First-principles data

Crystal, System, Theory, Remark, Arrhenius activation energy for molecular desorption (250 °C) [eV], log10 of the rate coefficient for molecular desorption in s⁻¹ at 150 °C, log10 of the rate coefficient for molecular desorption in s⁻¹ at 250 °C, log10 of the rate coefficient for molecular desorption in s⁻¹ at 350 °C, log10 of the rate coefficient for molecular desorption in s⁻¹ at 450 °C
amine-functionalized monoclinic HfO₂(001) bearing 3.8 bridging NH₂ and 3.8 bridging OH groups per square nanometer, "MoCl5 adsorbed, 1.06 nm² supercell", transition-state theory on HSE06-D3(BJ)//r2SCAN+rVV10, not checked against measurements; the adsorbed molecule has a nearly broken bond; the slab has a lower form, 2.07, -6.1, -1.3, 1.9, 4.1